{"formula": "C3H9ClSi", "sg": "P21/m", "xc": "HSE06+D3", "calculated smallest direct gap [eV]": 7.241}
{"formula": "Na2SeS", "sg": "P63mc", "case": "+0.8% biaxial strain in the (10-10) plane", "xc": "DFT (PBEsol)", "mean electron effective mass [electron masses]": 0.33}
{"formula": "LiHg₂AlSe₄", "sg": "I-4", "xc": "r2SCAN meta-GGA", "hole mass (harmonic mean over directions) [m_e]": 0.394, "shear modulus (Hill average) [GPa]": 16.84, "Young's modulus (Hill average) [GPa]": 44.85, "elastic constant C11 [GPa]": 58.45, "elastic constant C12 [GPa]": 39.07}
{"formula": "Sc₄BiS₃", "sg": "I4/mmm", "case": "+2% strain along [110], no Poisson relaxation", "xc": "MS0", "density of states within about 0.2 eV of the Fermi level [states/eV per atom]": 0.489}